Computed values

LDA predicts that a two-dimensional crystal of AsNbS4 (Cm) (1 layer) (remark: doubtful) has a density of electronic states g(E) within roughly 0.2 eV on either side of the Fermi level of 0.143 states/eV per atom. r2SCAN predicts that the (110) surface of ScTaGe4 (F222) (8.8 Å film) has a density of electronic states g(E) within roughly 0.2 eV on either side of the Fermi level of 0.505 states/eV per atom. r2SCAN gives TiVGe4 (F222) a density of electronic states g(E) within roughly 0.2 eV on either side of the Fermi level of 0.423 states/eV per atom. WC gives a CoNiSi4(0 0 1) slab (C2/m) (12.8 Å film) a density of electronic states g(E) within roughly 0.2 eV on either side of the Fermi level of 0.356 states/eV per atom. PBEsol predicts that Ni2AuSn (Fm-3m) has a density of electronic states g(E) within roughly 0.2 eV on either side of the Fermi level of 0.522 states/eV per atom and a mean carrier speed at the Fermi energy of 6.751 10⁵ m/s. RPBE predicts that an AlB2(10-11) slab (P6/mmm) (12.2 Å film) has a density of electronic states g(E) within roughly 0.2 eV on either side of the Fermi level of 0.108 states/eV per atom. PW91 predicts that a (001) film of CuAuSn (about 13 Å thick, with Sb for the outermost Sn) has a density of electronic states g(E) within roughly 0.2 eV on either side of the Fermi level of 0.389 states/eV per atom. PBE predicts that a Ti2CN(0 0 1) slab (Pmmn) (6.0 Å film) has a density of electronic states g(E) within roughly 0.2 eV on either side of the Fermi level of 0.630 states/eV per atom. PBEsol predicts that a WC-type MoN(11-20) slab (8.5 Å film) has a density of electronic states g(E) within roughly 0.2 eV on either side of the Fermi level of 0.608 states/eV per atom. revPBE+D3(BJ) predicts that a SrAg2As2(1 0 0) slab (P4/nmm) (6.6 Å film) has a density of electronic states g(E) within roughly 0.2 eV on either side of the Fermi level of 0.418 states/eV per atom. PBEsol gives an Au4Ag(0 0 1) slab (C2/m) (18.4 Å film) a density of electronic states g(E) within roughly 0.2 eV on either side of the Fermi level of 0.300 states/eV per atom. optB88-vdW gives a Nb(1 1 1) slab (Im-3m) (12.3 Å film) a density of electronic states g(E) within roughly 0.2 eV on either side of the Fermi level of 1.101 states/eV per atom. PBE predicts that WNbO4 (Cmmm) has a density of electronic states g(E) within roughly 0.2 eV on either side of the Fermi level of 0.478 states/eV per atom. PBE+D3(BJ) gives SnCdTe2 (R-3m) a density of electronic states g(E) within roughly 0.2 eV on either side of the Fermi level of 0.274 states/eV per atom and a mean carrier speed at the Fermi energy of 6.743 10⁵ m/s. PBEsol predicts that a 4H-Au(0001) slab (P63/mmc) (4.8 Å film) (remark: doubtful) has a density of electronic states g(E) within roughly 0.2 eV on either side of the Fermi level of 0.309 states/eV per atom. PBEsol gives a two-dimensional crystal of Mo3ReS5Te3 (Cm) (1 layer) a density of electronic states g(E) within roughly 0.2 eV on either side of the Fermi level of 0.449 states/eV per atom. PBEsol predicts that a SrSnP(1 0 0) slab (P4/nmm) (10.8 Å film) has a density of electronic states g(E) within roughly 0.2 eV on either side of the Fermi level of 0.331 states/eV per atom. PBE predicts that the (11-20) surface of ScVC2 (R-3m) (9.2 Å film) has a density of electronic states g(E) within roughly 0.2 eV on either side of the Fermi level of 0.276 states/eV per atom. PBEsol predicts that the (110) surface of Ni2CuZn3 (P4/mmm) (7.6 Å film) (remark: doubtful) has a density of electronic states g(E) within roughly 0.2 eV on either side of the Fermi level of 0.375 states/eV per atom. PBEsol predicts that the (001) surface of RhGe (Pnma) (6.5 Å film) has a density of electronic states g(E) within roughly 0.2 eV on either side of the Fermi level of 0.504 states/eV per atom. PBEsol predicts that Nb2SC MAX phase has a density of electronic states g(E) within roughly 0.2 eV on either side of the Fermi level of 0.416 states/eV per atom. PBEsol gives the (100) surface of Au4NI (I-4m2) (14.4 Å film) a density of electronic states g(E) within roughly 0.2 eV on either side of the Fermi level of 0.173 states/eV per atom. r²SCAN+D3(BJ) gives CsCl-type LiAg (Pm-3m) a density of electronic states g(E) within roughly 0.2 eV on either side of the Fermi level of 0.273 states/eV per atom. LDA gives a two-dimensional crystal of NbSe2 (P63/mmc) (4 layers) a density of electronic states g(E) within roughly 0.2 eV on either side of the Fermi level of 0.862 states/eV per atom.